DFT results

| crystal | space group | case | theory | remark | result |
|---|---|---|---|---|---|
| Hg4ZnSeTe4 | I-4m2, #119 | -2% biaxial strain in the (001) plane | SOGGA | - | E_strained − E_unstrained 3.622 meV atom⁻¹; mean biaxial stress (tension positive) -0.912 GPa |
| Mg2ZnHgSe4 | Cm, #8 | +2% uniaxial strain along [100], other dimensions held | r²SCAN | - | E_strained − E_unstrained 2.780 meV atom⁻¹; uniaxial stress (tension positive) 1.739 GPa |
| HfSnO4 | Pmn21 | +3% uniaxial strain along [001] | r²SCAN | - | E_strained − E_unstrained 4.567 meV atom⁻¹; uniaxial stress (tension positive) 4.188 GPa |
| ZrNbSi2Bi2 | P4mm, #99 | -1.2% uniaxial strain along [001] | r²SCAN | - | E_strained − E_unstrained 1.204 meV atom⁻¹; uniaxial stress (tension positive) -1.557 GPa |
| Hf2ScN | P63/mmc, #194 | -3% biaxial strain in the (10-10) plane | r²SCAN | doubtful | E_strained − E_unstrained 29.66 meV atom⁻¹ |
| M-type lutetium tantalate | C2/c, #15 | -0.5% biaxial strain in the (001) plane | PET-OMat-S (machine-learned potential) | - | E_strained − E_unstrained 0.490 meV atom⁻¹; mean biaxial stress (tension positive) -1.286 GPa |
| tistarite (titanium(III) oxide) | - | +3% uniaxial strain along [1-100], other dimensions held | PET-OMat-S (machine-learned potential) | - | E_strained − E_unstrained 8.218 meV atom⁻¹; uniaxial stress (tension positive) 8.222 GPa |
| TiCo6Al6 | Immm, #71 | +2% biaxial strain in the (001) plane | EAM (force field) | doubtful: it relaxed to a cell whose proportions differ from the given one's by over 8% | E_strained − E_unstrained 4.474 meV atom⁻¹; mean biaxial stress (tension positive) 2.396 GPa |
| HgInAsSe | R3m, #160 | +2.25% shear strain between [1-100] and [11-20] | GGA-PBEsol | - | E_strained − E_unstrained 1.001 meV atom⁻¹; τ 0.513 GPa |
| Pd6Cu2B | Fm-3m, #225 | +3% biaxial strain in the (001) plane | MACE-MPA-0 (machine-learned potential) | - | E_strained − E_unstrained 10.06 meV atom⁻¹; mean biaxial stress (tension positive) 3.364 GPa |
| Bi4Te4SeS | P2/m, #10 | -2.25% uniaxial strain along [010], other dimensions held | GFN1-xTB (tight binding) | doubtful: it relaxed to a cell whose proportions differ from the given one's by over 8% | E_strained − E_unstrained 4.930 meV atom⁻¹; uniaxial stress (tension positive) -2.623 GPa |
| PbTaNbV2O11 | R3m, #160 | +2% biaxial strain in the (0001) plane, other dimensions held | PET-MAD-S 1.6 (machine-learned potential) | - | E_strained − E_unstrained 7.360 meV atom⁻¹; mean biaxial stress (tension positive) 3.794 GPa |
| FeCo2Ge4 | C2/m, #12 | +2.4% biaxial strain in the (001) plane, other dimensions held | MACE-MPA-0 (machine-learned potential) | - | E_strained − E_unstrained 9.550 meV atom⁻¹; mean biaxial stress (tension positive) 4.079 GPa |
| Nb5Te4 | I4/m, #87 | +3% uniaxial strain along [001] | GGA-PBEsol | doubtful | E_strained − E_unstrained 5.856 meV atom⁻¹ |
| In2Al3As3Sb2 | Imm2, #44 | +1.5% biaxial strain in the (001) plane, other dimensions held | PET-OMat-S (machine-learned potential) | - | E_strained − E_unstrained 4.477 meV atom⁻¹; mean biaxial stress (tension positive) 1.631 GPa |
| Pt7Cu | Fm-3m, #225 | -1% uniaxial strain along [111] | PET-OMAD-S (machine-learned potential) | - | E_strained − E_unstrained 1.092 meV atom⁻¹; uniaxial stress (tension positive) -2.428 GPa |